| crystal | symmetry | case | theory | calculated bandgap [eV] | lab value |
|---|---|---|---|---|---|
| Mo4SSe3Te4 | Cm | +3.6% shear, axes [010] and [100] | HSE06@PBE | 0.99 | - |
| Ti2Si5C7 | R3m | (0001) biaxial strain, ε = -2.25% | mTASK | 1.40 | - |
| TaTcIrGa | P4_2/mmc | fixed TaTcIrAl cell | r2SCAN meta-GGA | 0.00 | - |
| ReZrSe4 | Cmmm | - | rMS-RPBEl | 0.00 | - |
| Na2Sc2As2O | I4/mmm | - | DFT-LDA | 0.00 | - |
| CrCo3 | Pmmn | - | vdW-DF-cx | 0.00 | - |
| GaAl4AsSb4 | Imm2 | pressurized to 4 GPa | HSE06 hybrid DFT | 1.44 | - |
| In3Au2Co2Sb3 | P3m1 | - | HSEsol | 0.00 | - |
| Ag3AsSe3 | R3c | (0001) biaxial strain, ε = -0.75% | HSE06@PBE | 1.33 | - |
| In2Ga2Al3Sb7 | R3m | - | HSE06 hybrid DFT | 0.57 | - |
| CBrN | Imm2 | - | rVV10 | 4.32 | - |
| C5H3ClN2O2 | P1 | at 4 GPa | rVV10 | 2.08 | - |
| Gd2CN2O2 | P-3m1 | (0001) biaxial strain, ε = -1.6% | HSE06 hybrid DFT | 5.10 | - |
| BaV4O6 | P4/mmm | - | HSE06 hybrid DFT | 0.00 | - |
| Ga6P2AsSb3 | P3m1 | +2% biaxial strain in the (0001) plane | GGA-PBEsol | 0.00 | - |
| CdGePSb | Cc | P1 ordering, 67% unlike pairs | HSE06 hybrid DFT | 0.75 | - |
| Cu4Ag3Sn3 | P3m1 | (0001) biaxial strain, ε = -4.5% | r2SCAN meta-GGA | 0.00 | - |
| Ti4AlSnC2 | P-6m2 | fixed Ti4AlGeC2 cell | r2SCAN meta-GGA | 0.00 | - |
| Nb3Au2 | I4/mmm | (001) biaxial strain, ε = +0.5% | r2SCAN meta-GGA | 0.00 | - |
| V4C2GaSn | P-6m2 | - | r2SCAN meta-GGA | 0.00 | - |
| SrHOBr | P6_3mc | - | r2SCAN meta-GGA | 5.11 | - |
| MoAsP | Pca21 | +2% biaxial strain in the (001) plane | HSE06 hybrid DFT | 0.00 | - |
| TaW2Ti4V2 | C2/m | - | HSE06 hybrid DFT | 0.00 | - |
| Cs2SnClBr5 | I4mm | - | r2SCAN meta-GGA | 1.91 | - |
| Mg4Pb3S6Se | R3m | - | DFT-LDA | 0.76 | - |
| Cr2Br7Cl | Cm | fixed Mo2Br7Cl cell | PBE0-1/3 | 2.56 | - |
| LaCu5 | F-43m | - | r2SCAN meta-GGA | 0.00 | LaCu5 (Haucke compound, P6/mmm): band gap = 0 eV (a metal, no gap) |
| Pd3Te8 | R-3 | at 8 GPa | GGA-PBEsol | 0.00 | - |
| In3TeS2 | P-3m1 | fixed Bi3TeS2 cell | HSE06+D3(BJ) | 0.00 | - |
| WZnAl2 | I4/mmm | - | HSE06 hybrid DFT | 0.00 | - |
| C6H18N8O6S2 | P-1 | ε_biax = -3.6% in the (001) plane, all other strains zero | HSEsol | 4.06 | - |
| AgCd2AlSe4 | Amm2 | - | HSE06 hybrid DFT | 0.29 | - |